Calculated properties

1. CuB2S4O16 [P-1]: r2SCAN shifted to the HSE06 gap refractive index at 589 nm (at 54° from c) 1.56, refractive index at 589 nm (at 18° from b) 1.58, refractive index at 589 nm (at 38° from c) 1.60
2. Sn2Se3S [Pmn21]: r2SCAN+rVV10 shifted to the HSE06 gap refractive index at 589 nm (along a) 3.44, refractive index at 589 nm (along b) 3.42, refractive index at 589 nm (along c) 3.68
3. Sr2Ag2NpS5 [No. 12]: r2SCAN shifted to the HSE06 gap refractive index at 589 nm (at 21° from a) 2.63, refractive index at 589 nm (along b) 2.68, refractive index at 589 nm (at 52° from c) 2.89
4. Sr3Ga2ZrO8 [No. 164]: r2SCAN shifted to the HSE06 gap refractive index at 589 nm (across c) 1.87, refractive index at 589 nm (along c) 1.94
5. TbPSe4 [No. 2]: r2SCAN+rVV10 shifted to the HSE06 gap refractive index at 589 nm (at 18° from c) 2.64, refractive index at 589 nm (at 13° from b) 2.77, refractive index at 589 nm (nearly perpendicular to the bc plane) 2.89
6. Cs4V2O3(SO4)4 [No. 2]: r2SCAN shifted to the HSE06 gap refractive index at 589 nm (at 29° from c) 1.69, refractive index at 589 nm (at 45° from a) 1.73, refractive index at 589 nm (at 34° from b) 1.73
7. Li3AtCl2 [No. 44]: r2SCAN shifted to the HSE06 gap refractive index at 589 nm (along a) 1.80, refractive index at 589 nm (along b) 1.78, refractive index at 589 nm (along c) 1.80
8. K2Ag2TeO6 [No. 12]: r2SCAN shifted to the HSE06 gap refractive index at 589 nm (at 11° from c) 1.95, refractive index at 589 nm (at 16° from a) 2.82, refractive index at 589 nm (at 9° from b) 8.48
9. CsLaSiO4 [No. 11]: r2SCAN shifted to the HSE06 gap refractive index at 589 nm (nearly perpendicular to the ab plane) 1.71, refractive index at 589 nm (along b) 1.72, refractive index at 589 nm (at 4° from a) 1.76
10. BaAgAuGeSe4 [C2]: r2SCAN+rVV10 shifted to the HSE06 gap refractive index at 589 nm (along b) 2.86, refractive index at 589 nm (at 23° from c) 3.16, refractive index at 589 nm (at 64° from a) 3.20
11. K2RuBr2F4 [No. 12]: r2SCAN shifted to the HSE06 gap refractive index at 589 nm (along b) 1.64, refractive index at 589 nm (at 22° from a) 1.72, refractive index at 589 nm (at 58° from c) 2.55
12. LiFeGe2O6 [C2/c]: r2SCAN+U shifted to the HSE06 gap refractive index at 589 nm (along c) 1.90, refractive index at 589 nm (along b) 1.93, refractive index at 589 nm (perpendicular to the bc plane) 1.93